Crystal	Symmetry	System	Functional	Calculated energy gap [eV]	measured
ordered GaSe0.5S0.5	P3m1	2D form, number of layers: 2	hybrid DFT (HSE06)	2.63	-
In3AlGa2P3As3	P31m	(10-10)-oriented surface, t_film = 6.2 Å	HSE06@PBE	1.52	-
TiSn3O8	P3m1	-	HSEsol	4.13	-
alpha-quartz GeO2	P3121	(0001) surface, 7.5 Å film	DFT (PBE)	3.04	bulk GeO2 (hexagonal, quartz type, P3121): band gap 6.6 eV
InGaAsBi	R3m	-	r2SCAN+D3(BJ)-ATM	0.00	-
LaAlGe	-	slab cut parallel to the (110) plane, approximately 8 Å thick, with Ga on the outermost Al sites	DFT-LDA	0.00	-
rutile SnO2	P42/mnm	(100) surface, 7.1 Å film	DFT-LDA	1.63	bulk SnO2 (rutile, P42/mnm): band gap 3.5 eV
Bi4TeS5	-	sheet	DFT (PBEsol)	0.99	-
MgCdSSe	P3m1	(11-20)-oriented surface, t_film = 8.3 Å	DFT (r2SCAN)	2.66	-
GeSnSiN4	Pm	-	HSE06@PBE	3.07	-
collapsed tetragonal CaFe2As2	I4/mmm	-	DFT (PBE)	0.00	-
InSb	Pmmn	(010) surface, 17.5 Å film	DFT-LDA	0.00	bulk InSb (cubic, F-43m): band gap 0.18 eV (300 K)